DFT results

low-density amorphous structure of InGaZnO4 at 5.53 grams per cubic centimetre, O atom (bonded to 3 In and 1 Zn; 3.14 Å from the defect) at an O vacancy holding one H (charge +1; as H on metal; the missing O was bonded to 1 In and 2 Zn; nearest metals Zn at 1.5 Å, Zn at 1.6 Å, In at 2.5 Å, Ga at 2.9 Å and Zn at 3.4 Å) | DFT (r2SCAN) (remark: not checked against measurements; a learned potential made the glass; without the cell's charged background, about 0.2 eV higher per unit of positive charge; with the core hole its sign may differ) | initial-state chemical shift of the O 1s binding energy from its mean in the defect-free film: 0.40 eV | initial-state ΔBE(O 1s) vs. the same atom without the defect: 0.16 eV